At the r2SCAN meta-GGA level, LiTaO3 (R3c) (LiNbO3-type structure, in shear on (01-12) along [0-111], other stresses relaxed) shows a distance between the Ta-O neighbours that the load stretches most (at 0% shear strain) of 2.068 Å, a distance between the Ta-O neighbours that the load stretches most (at 1.4% shear strain) of 2.073 Å, a distance between the Ta-O neighbours that the load stretches most (at 3.5% shear strain) of 2.084 Å, a distance between the Ta-O neighbours that the load stretches most (at 7% shear strain) of 2.108 Å, a distance between the Ta-O neighbours that the load stretches most (at 10.5% shear strain) of 2.152 Å and a distance between the Ta-O neighbours that the load stretches most (at 14% shear strain) of 2.221 Å.